Calculated properties

compound; space group; case; method; remark; result
tetragonal PdPt₃Hf₂; P4mm; -; PBEsol; -; "elastic stiffness constant C33 318.3 GPa; elastic stiffness constant C44 73.74 GPa; Poisson's ratio (Hill) 0.396"
monoclinic Nb₂HfSnS₈; P2/m; neutral V_{S} (next to 1 Nb and 2 Sn), 24-atom cell, μ_i = μ_i(pure element); MS-B86bl; doubtful: it includes the strain energy of another functional's geometry; formation energy E_f 0.72 eV
triclinic As₇P; P1; -; PBEsol; doubtful: it includes the strain energy of another functional's geometry; ΔE_mix vs. Cmce P and Cmce As 14.23 meV atom⁻¹
rhombohedral LuNa₃Cl₆; R3; neutral V_{Na} (site 3 of 3), cell size N_atoms = 30; B1WC; -; "calculated maximum bandgap in the neighbourhood of the Fermi energy 6.308 eV; calculated energy gap between occupied and unoccupied states 0.000 eV; net μ_spin per cell 1 Bohr magnetons; highest spin moment of any atom 0.126 Bohr magnetons"